Simulation summary

Na6CrF12 (P-1) / HSE06 / computed minimum vertical gap between the valence and conduction bands 0.90 eV